Calculated properties

[HSE06 on r²SCAN geometries] InP (F-43m) with 6.25% of the In atoms replaced by Mg (1.2×10²¹ cm⁻³), periodic array of neutral dopants, at the undoped r2SCAN+rVV10 lattice, no spin-orbit coupling (remark: not checked against measurements): Fermi level below the valence band edge = 0.271 eV, Fermi level below the conduction band edge = 1.744 eV
[TASK on r²SCAN geometries] Zn-substituted InAs (F-43m, 1.56% Zn occupancy on the In site, 2.8×10²⁰ cm⁻³), periodic array of neutral dopants, at the undoped r2SCAN+rVV10 lattice, no spin-orbit coupling (remark: not checked against measurements): Fermi level below the valence band edge (undoped host with as many holes in jellium) = 0.119 eV
[r2SCAN meta-GGA] Mg-substituted GaN (P63mc, Ga-site dopant fraction 2.78%, dopant concentration 1.2×10²¹ cm⁻³), periodic array of neutral dopants, at the undoped r2SCAN lattice, no spin-orbit coupling (remark: not checked against measurements): Fermi level below the valence band edge (undoped host with as many holes in jellium) = 0.159 eV
[TASK on r²SCAN geometries] Si3Ge (space group P-4m2) in which Al replaces 6.25% of the Ge atoms (7.5×10²⁰ cm⁻³), ordered alloy, periodic array of neutral dopants, at the undoped r2SCAN lattice, no spin-orbit coupling (remark: not checked against measurements): Fermi level below the valence band edge = 0.301 eV, Fermi level below the conduction band edge = 1.032 eV